Computed values

crystal; symmetry; system; functional; result
TiNi2Al3; P4/mmm, no. 123; -; r²SCAN+rVV10; density of states within about 0.2 eV of the Fermi level 0.519 states/eV per atom
B2NP; Pmn21, no. 31; -; evGW0@r²SCAN; calculated band gap 1.27 eV
Hg4SSeTe2; R3m; on the lattice of Cd4SSeTe2; r²SCAN; lowest optical phonon at the zone centre (negative if imaginary) 13.45 cm⁻¹
HfRu2B2; I4/mmm; -; BEEF-vdW; volume 12.2 Å³/atom
Zr6SnSi; Pm-3, no. 200; -; SevenNet-l3i5 (machine-learned potential); formation energy -0.41 eV/atom
Tl2Ga2Se3Te; R3m, no. 160; -; r²SCAN+D3(BJ); volume 29.1 Å³/atom
InGa2N2As; Imm2, no. 44; -0.75% (001) biaxial strain; r²SCAN+D4; calculated band gap 0.00 eV
WAlO4; C2/m, no. 12; shear strain of +4.5% between the [100] and [010] directions; HSE; "calculated smallest direct gap 2.395 eV; energy relative to the unstrained cell 9.716 meV/atom; shear stress 6.970 GPa"